α-osmium tetraphosphide by r2SCAN meta-GGA => formation energy -0.4 eV per atom
LaScNi2Si2 (P-3m1) by r2SCAN+rVV10 => formation energy -0.9 eV per atom
Pb5S3SeTe (No. 44) by r2SCAN+rVV10+SOC (remark: doubtful: it includes the strain energy of another functional's geometry) => formation energy -0.5 eV per atom
TiTa2Mo (No. 71) by HSE06 hybrid DFT (remark: doubtful: it includes the strain energy of another functional's geometry) => formation energy -0.1 eV per atom